{"formula": "single Zn adatom at an A step (with a square microfacet) of Ag(111)", "xc": "transition-state theory on RPBE with r2SCAN+rVV10's prefactor", "remark": "the same calculation in r2SCAN+rVV10 missed its lab check on barriers; only a scale, as the barrier is under 3 kT", "per-path rate constant for interlayer hopping down the step at 25 °C [s⁻¹]": 2.6e+11, "per-path rate constant for interlayer hopping down the step at 100 °C [s⁻¹]": 4e+11, "per-path rate constant for interlayer hopping down the step at 250 °C [s⁻¹]": 6.4e+11, "per-path rate constant for interlayer hopping down the step at 400 °C [s⁻¹]": 8.3e+11}